DFT results

Crystal; Space group; Method; Result
scandium tin selenide (ScSnSe₃); Cmc2₁, no. 36; r2SCAN+rVV10; "average QTAIM atomic volume of Sc 10.9 Å3; average QTAIM atomic volume of Sn 20.1 Å3; average QTAIM atomic volume of Se 32.7 Å3"
barium neptunium fluoride (BaNp₆F₂₅); R-3m, no. 166; r2SCAN+U; "average QTAIM atomic volume of Ba 27.1 Å3; average QTAIM atomic volume of Np 15.0 Å3; average QTAIM atomic volume of F 13.4 Å3"
titanium chromium germanide (TiCrGe); P-62m, no. 189; DFT-r2SCAN; "average QTAIM atomic volume of Ti 11.2 Å3; average QTAIM atomic volume of Cr 13.4 Å3; average QTAIM atomic volume of Ge 20.6 Å3"
ScZrIrZn intermetallic; F-43m, no. 216; DFT-r2SCAN; "average QTAIM atomic volume of Sc 10.4 Å3; average QTAIM atomic volume of Zr 14.2 Å3; average QTAIM atomic volume of Ir 28.8 Å3; average QTAIM atomic volume of Zn 17.6 Å3"
V₅Co₈ intermetallic; R-3m, no. 166; DFT-r2SCAN; "average QTAIM atomic volume of V 11.2 Å3; average QTAIM atomic volume of Co 12.4 Å3"
scandium cobalt ruthenium silicide (ScCoRuSi); F-43m, no. 216; DFT-r2SCAN; "average QTAIM atomic volume of Sc 8.8 Å3; average QTAIM atomic volume of Co 12.9 Å3; average QTAIM atomic volume of Ru 17.5 Å3; average QTAIM atomic volume of Si 13.3 Å3"
ScMg₂Hf intermetallic; P4mm, no. 99; DFT-r2SCAN; "average QTAIM atomic volume of Sc 15.1 Å3; average QTAIM atomic volume of Mg 19.2 Å3; average QTAIM atomic volume of Hf 37.3 Å3"
CaYPdZn intermetallic; Amm2, no. 38; DFT-r2SCAN; "average QTAIM atomic volume of Ca 14.9 Å3; average QTAIM atomic volume of Y 18.9 Å3; average QTAIM atomic volume of Pd 32.6 Å3; average QTAIM atomic volume of Zn 28.2 Å3"
YCr(PO₄)₂; P-3m1, no. 164; r2SCAN+U; "average QTAIM atomic volume of Y 12.9 Å3; average QTAIM atomic volume of Cr 7.7 Å3; average QTAIM atomic volume of P 2.6 Å3; average QTAIM atomic volume of O 14.4 Å3"
lanthanum aluminum chromium oxide (La₃Al₂CrO₉); P-3m1, no. 164; r2SCAN+U; "average QTAIM atomic volume of La 16.9 Å3; average QTAIM atomic volume of Al 3.0 Å3; average QTAIM atomic volume of Cr 7.0 Å3; average QTAIM atomic volume of O 11.4 Å3"
cesium silver gold phosphide (Cs₄AgAuP₂); C2/m, no. 12; r2SCAN+rVV10; "average QTAIM atomic volume of Cs 36.0 Å3; average QTAIM atomic volume of Ag 27.2 Å3; average QTAIM atomic volume of Au 31.0 Å3; average QTAIM atomic volume of P 33.2 Å3"
barium yttrium gallium oxide (Ba₂YGaO₅); P2₁/c, no. 14; DFT-r2SCAN; "average QTAIM atomic volume of Ba 24.4 Å3; average QTAIM atomic volume of Y 12.3 Å3; average QTAIM atomic volume of Ga 9.2 Å3; average QTAIM atomic volume of O 15.7 Å3"
hafnium zinc germanide (HfZnGe); P4/nmm, no. 129; DFT-r2SCAN; "average QTAIM atomic volume of Hf 15.4 Å3; average QTAIM atomic volume of Zn 13.9 Å3; average QTAIM atomic volume of Ge 21.1 Å3"
Sc2GeS; R-3m; DFT-r2SCAN; "average QTAIM atomic volume of Sc 11.2 Å3; average QTAIM atomic volume of Ge 29.3 Å3; average QTAIM atomic volume of S 26.3 Å3"
CoPdRhS4; Imma; DFT-r2SCAN; "average QTAIM atomic volume of Co 9.2 Å3; average QTAIM atomic volume of Pd 19.4 Å3; average QTAIM atomic volume of Rh 13.8 Å3; average QTAIM atomic volume of S 18.2 Å3"
RbCr5Se8; C2/m; DFT-r2SCAN; "average QTAIM atomic volume of Rb 28.0 Å3; average QTAIM atomic volume of Cr 10.7 Å3; average QTAIM atomic volume of Se 28.4 Å3"
Ti₂NiRh₂ intermetallic; Cmc2₁, no. 36; DFT-r2SCAN; "average QTAIM atomic volume of Ti 9.5 Å3; average QTAIM atomic volume of Ni 14.3 Å3; average QTAIM atomic volume of Rh 18.5 Å3"
ScFeGa intermetallic; Imma, no. 74; DFT-r2SCAN; "average QTAIM atomic volume of Sc 11.7 Å3; average QTAIM atomic volume of Fe 16.9 Å3; average QTAIM atomic volume of Ga 18.8 Å3"
Pd₈InAl₂ intermetallic; C2/m, no. 12; DFT-r2SCAN; "average QTAIM atomic volume of Pd 17.4 Å3; average QTAIM atomic volume of In 15.0 Å3; average QTAIM atomic volume of Al 6.1 Å3"
AgZn₃ intermetallic; Imm2, no. 44; DFT-r2SCAN; "average QTAIM atomic volume of Ag 17.3 Å3; average QTAIM atomic volume of Zn 14.0 Å3"
barium yttrium chromium oxide (Ba₂YCr₃O₇); Pmmm, no. 47; r2SCAN+U; "average QTAIM atomic volume of Ba 21.8 Å3; average QTAIM atomic volume of Y 12.1 Å3; average QTAIM atomic volume of Cr 10.9 Å3; average QTAIM atomic volume of O 12.4 Å3"
CsVH₂Cl₈; C2/m, no. 12; r2SCAN+rVV10; "average QTAIM atomic volume of Cs 37.1 Å3; average QTAIM atomic volume of V 7.7 Å3; average QTAIM atomic volume of H 3.4 Å3; average QTAIM atomic volume of Cl 30.1 Å3"
RbNa3Pa4S12; Im-3; r2SCAN+rVV10; "average QTAIM atomic volume of Rb 25.7 Å3; average QTAIM atomic volume of Na 10.4 Å3; average QTAIM atomic volume of Pa 18.7 Å3; average QTAIM atomic volume of S 31.9 Å3"
hafnium titanium carbide (Hf₅TiC₆); C2/m, no. 12; DFT-r2SCAN; "average QTAIM atomic volume of Hf 11.0 Å3; average QTAIM atomic volume of Ti 8.4 Å3; average QTAIM atomic volume of C 13.7 Å3"